Simulation summary

DFT-HSE06 predicts that Cu3ZnAl2 (space group Imma) has a density of states within about 0.4 eV of the Fermi level of 0.135 states/eV per atom. SCAN predicts that the neutral Mg vacancy (V_Mg) (site 2 of 4) in Mg4Sn3Ge3O16 (space group P3m1) (pure-element reservoirs, 26-atom supercell) (remark: doubtful: it includes the strain energy of another functional's geometry) has a formation energy of 10.6 eV.